Calculated properties

Formula & Symmetry & System & Functional & Remark & Result \\
\hline
bare Mo(110) & - & band of the C-H stretch of CH bonded to two C and three Mo (mixed with the C-H stretch of CH bonded to two C, Mo and Pt; the higher in wavenumber of 2 such; one mode per cell) at the reacting site after the step Pt(MeCp)Me3 → Pt(MeCp)Me2* + Me*, 1.1 nm² cell & rev-vdW-DF2 & such values missed their lab check in r2SCAN+rVV10; other bonds also changed, which the equation doesn't show; the product may have lower forms & ν̃_harm 2933 cm⁻¹ \\
α-cristobalite SiO2(101) with 4.9 single silanols per nm² & - & band of the Si-O stretch of OH bonded to Hf and Si (one mode per cell) at the reacting site after the step O-Hf(OMe)3* + H2S → O-Hf(OMe)2(SH)* + MeOH (earlier: Hf(OMe)4 monomer binds at O-H and loses OMe as MeOH), 1.6 nm² cell & DFT-PBEsol & such values missed their lab check in r2SCAN+rVV10; the product may have lower forms; less sure, as it couples to atoms that were held & ν̃_harm 816 cm⁻¹ \\
β-Si3N4(0001) with 6.0 NH2 and 6.0 NH per nm² & - & band of the C-H stretch of CH bonded to two C (5 modes per cell) at the reacting site after the step N-H* + SiPh(OMe)3 → N-SiPh(OMe)2* + MeOH, 1.5 nm² cell & rev-vdW-DF2 & such values missed their lab check in r2SCAN+rVV10; the product may have lower forms & mean harmonic wavenumber weighted by IR intensity 3080 cm⁻¹ \\
In1 P1 & - & $\mathrm{C_{P}}$-$\mathrm{P_{In}}$, charge -1, C3v symmetry, local vibrational mode: the 2nd highest of 6, 2-fold degenerate & PBEsol at r2SCAN's lattice & - & harmonic vibrational frequency (64-site supercell, single k-point) 411 cm⁻¹ \\
beta-Ga$_{2}$O$_{3}$ & C2/m & $\mathrm{Li_{Ga}}$-$\mathrm{Si_{Ga}}$, charge 0, at a 4-fold site of Ga, C1 symmetry, local vibrational mode: the 3rd highest of 3, mainly a stretch of O-Si & RPBE at r2SCAN's lattice & its lab check passed, but had no case like this; may lie within the host's longitudinal optical band & ν$_{harm}$ 825 cm⁻¹ \\
hydroxylated (0001) surface of α-Al$_{2}$O$_{3}$ at a bridging OH coverage of 15.3 nm⁻² & - & loss peak (mostly the symmetric C-H stretch of CH3 bonded to N) in the infrared difference spectrum (after less before, reacting groups only, field normal to the surface, 20 cm-1 line width) of the step O-H* + O-SiMe2(NMe2)* → (O)2SiMe2* + HNMe2 (earlier: SiMe2(NMe2)2 binds at O-H and loses NMe2 as HNMe2), cell area 1.4 nm² & r2SCAN+rVV10 & such values missed their lab check in r2SCAN+rVV10; the product may have lower forms & ν̃_harm 2941 cm⁻¹ \\
hydroxylated (001) face of monoclinic-phase ZrO$_{2}$ with bridge-bonded OH at an areal density of 7.5 nm⁻² & - & band of the bend of OH bonded to two Zr (the 2nd highest in wavenumber of 4 such; 4 modes per cell), cell area 1.1 nm² & DFT-PBEsol & such values missed their lab check in r2SCAN+rVV10 & mean harmonic wavenumber weighted by IR intensity 657 cm⁻¹ \\
zinc-blende GaAs & F-43m & vacancy of Ga next to interstitial H, charge -2, C3v symmetry, local vibrational mode: the highest of 2, mainly a stretch of As-H & RPBE at r2SCAN's lattice & - & harmonic vibrational frequency (64-site supercell, single k-point) 2071 cm⁻¹ \\
clean (111) surface of rhodium & - & band of the C-O stretch of CO bonded to three Rh (one mode per cell) at the reacting site after the step CoCp(CO)2 → Co(C5H5)(CO)* + CO*, cell area 1.0 nm² & rev-vdW-DF2 & such values missed their lab check in r2SCAN+rVV10; the product may have lower forms & ν̃_harm 1704 cm⁻¹ \\
clean hexagonal La$_{2}$O$_{3}$(0001) & - & band of the rock of CH3 bonded to N (the 2nd highest in wavenumber of 4 such; 2 modes per cell) at the reacting site after the step SiMe3(NMe2) → SiMe3* + NMe2*, cell area 1.2 nm² & DFT-PBEsol & such values missed their lab check in r2SCAN+rVV10; the product may have lower forms & mean harmonic wavenumber weighted by IR intensity 1093 cm⁻¹ \\
OH-covered monoclinic HfO$_{2}$($\bar{1}$11) (2.3 terminal OH nm⁻², 2.3 bridging OH nm⁻²) & - & band of the bend of OH bonded to two Hf (the higher in wavenumber of 2 such; one mode per cell) at the reacting site after the step O-H* + MoF6 → O-MoF5* + HF, cell area 1.3 nm² & DFT-PBEsol & such values missed their lab check in r2SCAN+rVV10; other bonds also changed, which the equation doesn't show; the product may have lower forms & ν̃_harm 1124 cm⁻¹ \\
c-BN & - & $\mathrm{B_{i}}$, charge 0, C2v symmetry, local vibrational mode: the 3rd highest of 3 & DFT-r2SCAN & may lie within the host's longitudinal optical band & ν$_{harm}$ 1361 cm⁻¹; harmonic LVM frequency for ¹⁰B instead of ¹¹B at the defect B site 1391 cm⁻¹ \\
a-InGaZnO$_{4}$ surface at a coverage of 6.9 OH/nm² & - & band of the bend of OH bonded to Ga and In (the 2nd highest in wavenumber of 4 such; one mode per cell) at the reacting site before the step O-SiH2(NEt2)* + H2O → O-SiH2(OH)* + HNEt2 (earlier: SiH2(NEt2)2 binds at O-H and loses NEt2 as HNEt2), cell area 1.2 nm² & DFT-PBEsol & such values missed their lab check in r2SCAN+rVV10; one small patch, and a learned potential made the glass & ν̃_harm 1045 cm⁻¹ \\
otherwise H-covered Si(111) & - & band of the Si-H stretch of SiH bonded to three Si (2 modes per cell) beside the reacting site before the step SiHCl3(g) → SiHCl2* + Cl* (at two neighbouring top atoms (bare Si and bare Si)), 1.2 nm² cell & r2SCAN+rVV10 & - & mean harmonic wavenumber weighted by IR intensity 2148 cm⁻¹; anharmonic frequency (Morse estimate) 2069 cm⁻¹; harmonic vibrational frequency upon H-to-D isotopic substitution 1545 cm⁻¹ \\
4H-SiC & - & $\mathrm{C_{i}}$-$\mathrm{O_{i}}$, 4H polytype, charge -2, C1 symmetry, further mode above the host's phonon bands: the only one, largest on a C with 4 Si as neighbours & DFT-r2SCAN & - & ν$_{harm}$ 1051 cm⁻¹ \\
Al1 N1 & - & $\mathrm{Ca_{Al}}$-$\mathrm{H_{i}}$, charge +1, C1 symmetry, local vibrational mode: the 2nd highest of 3, a bend or wag of H across its bond to N & HSE06 at r2SCAN's lattice & - & ν$_{harm}$ 1065 cm⁻¹ \\
H$_{2}$S-covered zinc-blende ZnS(110) (one molecule per topmost Zn, degree of dissociation into SH and H equal to 1/3) & - & band of the rock of CH3 bonded to Si (the highest in wavenumber of 3 such; 3 modes per cell) at the reacting site after the step S-H* + SiMe3(NMe2) → S-SiMe3* + HNMe2, cell area 1.2 nm² & r2SCAN+rVV10 & the product may have lower forms & mean harmonic wavenumber weighted by IR intensity 858 cm⁻¹; harmonic vibrational frequency upon H-to-D isotopic substitution 724 cm⁻¹ \\
Ga1 N1 & - & $\mathrm{F_{i}}$-$\mathrm{F_{i}}$, charge -1, Cs symmetry, local vibrational mode: the highest of 4 found about its light atoms, in a phonon gap & DFT-r2SCAN & its lab check passed, but had no case like this & ν$_{harm}$ 492 cm⁻¹; harmonic vibrational frequency with one ¹⁴N atom 2.29 Å from the defect's F replaced by ¹⁵N 483 cm⁻¹ \\
clean (0001) surface of ruthenium & - & band of the rock of CH2 bonded to O and Ru (mixed with the twist of CH2 bonded to O and Ru; one mode per cell) at the reacting site after the step OMe* → H2C=O* + H* (earlier: OMe is adsorbed alone), cell area 1.0 nm² & r2SCAN+rVV10 & such values missed their lab check in r2SCAN+rVV10; the product may have lower forms & ν̃_harm 636 cm⁻¹; harmonic vibrational frequency upon H-to-D isotopic substitution 464 cm⁻¹ \\